With r2SCAN+rVV10, we obtain for the reaction O-Zr(C5H5)(NMe2)2* + OH → O-Zr(C5H5)(NMe2)(OH)* + NMe2 (ligand's substitution by a radical; following O-H* + ZrCp(NMe2)3 → O-Zr(C5H5)(NMe2)2* + HNMe2; the grafted Zr is bonded to one O of the surface) on hydroxylated α-cristobalite SiO2(101) with 4.9 single silanols per nm² (1.63 nm² cell) (remark: not checked against measurements) a reaction energy from separated reactants to separated products of -1.69 eV.
With LAK ΔSCF on r2SCAN geometries, we obtain for an O atom (of a hydroxyl; neighbours In at 2.22 Å (which has 5 O), In at 2.30 Å (6 O), In at 2.38 Å (6 O); H at 0.980 Å; 0.98 Å from the defect) at interstitial H (charge +1; as a hydroxyl; nearest metals In at 2.4 Å, In at 2.6 Å, In at 2.7 Å, In at 2.9 Å and In at 3.0 Å) in amorphous In2O3 (remark: a learned potential made the glass; without the cell's charged background, about 0.2 eV higher per unit of positive charge) an O 1s chemical shift in binding energy, referenced to the average of all O sites in the defect-free film of 1.73 eV.
Calculations on the transition state of the gas-phase protolysis Pt(CH3)3Cp + HCOOH → Pt(HCOO)(CH3)3 + CpH (singlet path) with ωB97X-D3(BJ) yield a modulus of the imaginary frequency ω‡ of 1526 1/cm and a net Hirshfeld charge on the first reactant moiety of 0.13 e.
With BEEF-vdW on rev-vdW-DF2 geometries, we obtain for an ordered monolayer of the carboxylic acid C3H6O2 (R-COOH → RCOO* + ½ H2, R = ethyl) on bare Rh(111) (remark: this kind of calculation missed its lab check) a surface density that minimises the energy per adsorbed molecule (4.02, 4.6 and 5.36 compared) of 4.02 molecules/nm².